DFT results

## cobalt germanide (Co2Ge) (No. 62)
r²SCAN results
crystal density: 9.30 g/cc
energy relative to competing phases: 81 meV per atom
energy of cohesion: 4.43 eV per atom
DOS at the Fermi level: 0.58 per eV per atom
experiment: Co2Ge (hexagonal, P63/mmc): density 8.91 g/cm³ (theoretical)